Calculated properties

monoclinic AgMgF₄ [P2/m]
functional: DFT-r2SCAN
remark: the magnetic order is undecided
highest magnetic moment on any atom: 0.62 μ_B
magnetization: 0.15 T
ferromagnetic stabilization energy relative to the lowest competing magnetic order: 0.0 meV per magnetic atom

SiMe(tBu)2(OMe), 350 °C
functional: PBE-D3
TS energy on the oxide surface: 1.02 eV
ΔE_r on the oxide surface: -0.35 eV
log10 of the fractional coverage of the slower surface: -3.49